Calculated properties

HSE06 gives a Fe_Mg center in magnesium oxide (remark: a charge may not be stable; this method missed its lab check) a highest stable charge of 2 e.